pyrite copper disulphide | DFT-r2SCAN | ρ: 4.38 g/cm^3 | signed distance to the hull of all other phases (positive above): 10 meV atom⁻¹ | atomization energy per atom: 3.45 eV/atom | D(EF): 0.48 per eV per atom [measured: density 4.24 g/cm³ (pyrite type)]
vanadium(IV) oxide (Pbcn, orthorhombic) | DFT-r2SCAN | ρ: 4.70 g/cm^3 | signed distance to the hull of all other phases (positive above): 14 meV atom⁻¹ | atomization energy per atom: 6.07 eV/atom | D(EF): 0.29 per eV per atom [measured: VO2 (P21/c): cohesive energy 5.96 eV per atom (heats of formation); VO2 (monoclinic, P21/c): density 4.65 g/cm³ (X-ray density)]
Ni5Ag7Zn2Al2Ge2 (P4/mmm) | DFT-r2SCAN | ρ: 9.01 g/cm^3 | signed distance to the hull of all other phases (positive above): 56 meV atom⁻¹ | atomization energy per atom: 3.59 eV/atom | D(EF): 0.32 per eV per atom
K3NaGa4O8 (Pca21) | DFT-r2SCAN | ρ: 3.92 g/cm^3 | signed distance to the hull of all other phases (positive above): 9 meV atom⁻¹ | atomization energy per atom: 4.37 eV/atom
BaInO₃ (Pm3̄m, cubic) | DFT-r2SCAN | ρ: 6.58 g/cm^3 | signed distance to the hull of all other phases (positive above): 140 meV atom⁻¹ | atomization energy per atom: 4.60 eV/atom | D(EF): 0.61 per eV per atom
Au₄Be₃ (R3̄m, rhombohedral) | DFT-r2SCAN | ρ: 13.85 g/cm^3 | atomization energy per atom: 3.68 eV/atom | D(EF): 0.299 per eV per atom
ScMn₃Co₈Si₄ (Pm3̄m, cubic) | DFT-r2SCAN | ρ: 7.32 g/cm^3 | signed distance to the hull of all other phases (positive above): 24 meV atom⁻¹ | atomization energy per atom: 4.88 eV/atom | D(EF): 0.24 per eV per atom
Ti₂MnCo₃Sb₃ (Imm2, orthorhombic) | DFT-r2SCAN | ρ: 7.63 g/cm^3 | signed distance to the hull of all other phases (positive above): 46 meV atom⁻¹ | atomization energy per atom: 4.28 eV/atom | D(EF): 0.38 per eV per atom